{"formula": "Sr2NF", "sg": "Fd-3m", "case": "O on N's site", "xc": "r²SCAN with HSE06 band edges", "transition level above valence band (+1/-1) [eV]": 2.06, "transition level below conduction band (+1/-1) [eV]": 0.39}
{"formula": "3R-MoSe₂", "sg": "R3m, rhombohedral", "case": "Mo interstitial", "xc": "r²SCAN+rVV10 with HSE06 band edges", "transition level above valence band (+3/+2) [eV]": 0.10, "transition level below conduction band (+3/+2) [eV]": 1.31, "transition level above valence band (+2/+1) [eV]": 0.31, "transition level below conduction band (+2/+1) [eV]": 1.10, "transition level above valence band (+1/0) [eV]": 0.93, "transition level below conduction band (+1/0) [eV]": 0.48}
{"formula": "trigonal BaMg₂Bi₂", "sg": "P3̄m1, trigonal", "case": "Bi vacancy defect", "xc": "DD-RSH-CAM", "remark": "further charges may be stable", "transition level above valence band (+2/+1) [eV]": 0.07, "transition level below conduction band (+2/+1) [eV]": 1.17, "transition level above valence band (+1/0) [eV]": 1.23, "transition level below conduction band (+1/0) [eV]": 0.00}
{"formula": "ε-Bi₂O₃", "case": "Mg on the Bi site", "xc": "r²SCAN with HSE06 band edges", "transition level above valence band (0/-1) [eV]": 0.72, "transition level below conduction band (0/-1) [eV]": 2.55}
{"formula": "rutile TiO2", "sg": "P42/mnm", "case": "Nb on Ti's site", "xc": "HSE06", "remark": "sensitive to the host's soft mode", "transition level above valence band (+1/0) [eV]": 3.16, "transition level below conduction band (+1/0) [eV]": 0.22, "observed": "TiO2 (phase not stated): defect level below the conduction band = 0.05 eV (for Nb, donor, approximate ionization energy), defect level below the conduction band = 0.2 eV (for Nb, donor, impurity ionisation energy)"}
{"formula": "ullmannite-type BiIrS", "case": "Cl on the S site", "xc": "DD-RSH-CAM", "remark": "further charges may be stable", "transition level above valence band (+1/0) [eV]": 1.19, "transition level below conduction band (+1/0) [eV]": 0.01}
{"formula": "Zn4Se3S", "sg": "R3m", "case": "F on Se's site, site 3a at 0 0 0.81", "xc": "HSE06", "transition level above valence band (+1/-1) [eV]": 2.05, "transition level below conduction band (+1/-1) [eV]": 0.42}
{"formula": "diamond-cubic Ge", "sg": "Fd3̄m, cubic", "case": "B–vacancy pair", "xc": "HSE06", "transition level above valence band (0/-1) [eV]": 0.16, "transition level below conduction band (0/-1) [eV]": 0.59, "transition level above valence band (-1/-2) [eV]": 0.41, "transition level below conduction band (-1/-2) [eV]": 0.34, "transition level above valence band (-2/-3) [eV]": 0.62, "transition level below conduction band (-2/-3) [eV]": 0.13}
{"formula": "Cd2ZnTe3", "sg": "Cc", "case": "N on Te's site, site 4a at 0.12 0.43 0.36", "xc": "r²SCAN+rVV10 with HSE06 band edges", "transition level above valence band (0/-1) [eV]": 0.05, "transition level below conduction band (0/-1) [eV]": 1.71}
{"formula": "Sr2(NO3)(OH)3", "sg": "P-62m", "case": "Y on Sr's site", "xc": "HSE06", "remark": "further charges may be stable", "transition level above valence band (+1/0) [eV]": 4.09, "transition level below conduction band (+1/0) [eV]": 0.66}
{"formula": "bixbyite In₂O₃", "case": "Si on the In site adjacent to an O interstitial", "xc": "r2SCAN", "transition level above valence band (+3/+2) [eV]": -0.64, "transition level above valence band (+2/+1) [eV]": 0.01, "transition level above valence band (+1/-1) [eV]": 1.46}
{"formula": "rhombohedral TlBiTe₂", "sg": "R3̄m, rhombohedral", "case": "Bi interstitial", "xc": "HSE06", "remark": "further charges may be stable", "transition level above valence band (+3/+2) [eV]": 0.33, "transition level below conduction band (+3/+2) [eV]": 0.33, "transition level above valence band (+2/+1) [eV]": 0.38, "transition level below conduction band (+2/+1) [eV]": 0.29, "transition level above valence band (+1/-1) [eV]": 0.54, "transition level below conduction band (+1/-1) [eV]": 0.12}
{"formula": "AgCd2GaSe4", "sg": "I-42m", "case": "interstitial H", "xc": "HSE06", "transition level above valence band (+1/0) [eV]": 1.43, "transition level below conduction band (+1/0) [eV]": 0.01}
{"formula": "Ga5As3Se3", "sg": "Pmm2", "case": "C on As's site, site 1c at 0.5 0 0.25", "xc": "r²SCAN+rVV10 with HSE06 band edges", "transition level above valence band (0/-1) [eV]": 0.08, "transition level below conduction band (0/-1) [eV]": 1.39}
{"formula": "tetragonal MgHgSi₂P₄", "sg": "I4̄, tetragonal", "case": "O on the P site", "xc": "HSE06", "remark": "further charges may be stable", "transition level above valence band (+1/-1) [eV]": 1.43, "transition level below conduction band (+1/-1) [eV]": 0.77}
{"formula": "tetragonal CdAs₂", "sg": "I4₁22, tetragonal", "case": "S on the As site", "xc": "HSE06", "remark": "further charges may be stable", "transition level above valence band (+1/0) [eV]": 0.93, "transition level below conduction band (+1/0) [eV]": 0.00}
{"formula": "triclinic ZnIn₂Se₂S₂", "sg": "P1, triclinic", "case": "H at an interstitial site", "xc": "r²SCAN+rVV10 with HSE06 band edges", "transition level above valence band (+1/-1) [eV]": 1.91, "transition level below conduction band (+1/-1) [eV]": 0.27}
{"formula": "LaCuOS", "sg": "P4/nmm", "case": "interstitial H", "xc": "r²SCAN with HSE06 band edges", "transition level above valence band (+1/-1) [eV]": 1.51, "transition level below conduction band (+1/-1) [eV]": 1.38}
{"formula": "wurtzite AlN", "sg": "P6₃mc, hexagonal", "case": "Be on the Al site adjacent to Sc on the Al site", "xc": "r2SCAN", "transition level above valence band (+1/0) [eV]": -0.30, "transition level above valence band (0/-1) [eV]": 0.50}
{"formula": "monoclinic ZnBe₂Se₃", "sg": "Cc, monoclinic", "case": "antisite Se on the Zn sublattice", "xc": "HSE06", "transition level above valence band (+2/+1) [eV]": 0.18, "transition level below conduction band (+2/+1) [eV]": 3.35, "transition level above valence band (+1/0) [eV]": 0.74, "transition level below conduction band (+1/0) [eV]": 2.79, "transition level above valence band (0/-1) [eV]": 2.07, "transition level below conduction band (0/-1) [eV]": 1.46}
{"formula": "orthorhombic MgHf₂O₅", "sg": "Cmcm, orthorhombic", "case": "Hf vacancy defect", "xc": "r²SCAN with HSE06 band edges", "transition level above valence band (-3/-4) [eV]": 4.03, "transition level below conduction band (-3/-4) [eV]": 2.42}
{"formula": "h-BN", "sg": "P6₃/mmc, hexagonal", "case": "antisite B on the N sublattice adjacent to Mg on the B site", "xc": "HSE06", "transition level above valence band (+2/+1) [eV]": 2.09, "transition level below conduction band (+2/+1) [eV]": 3.46, "transition level above valence band (+1/0) [eV]": 2.64, "transition level below conduction band (+1/0) [eV]": 2.91, "transition level above valence band (0/-1) [eV]": 2.91, "transition level below conduction band (0/-1) [eV]": 2.64}
{"formula": "monoclinic HfO₂", "sg": "P2₁/c, monoclinic", "case": "S on the O site", "xc": "PBE0", "remark": "the host may rearrange around S_O(+6); S_O(+6) may not be converged", "transition level above valence band (+6/+4) [eV]": 1.39}
{"formula": "β-Si₃N₄", "sg": "P6₃/m, hexagonal", "case": "C on the N site adjacent to a N vacancy defect", "xc": "HSE06", "transition level above valence band (+2/0) [eV]": 1.10, "transition level below conduction band (+2/0) [eV]": 4.67, "transition level above valence band (0/-1) [eV]": 3.52, "transition level below conduction band (0/-1) [eV]": 2.26, "transition level above valence band (-1/-2) [eV]": 3.76, "transition level below conduction band (-1/-2) [eV]": 2.02}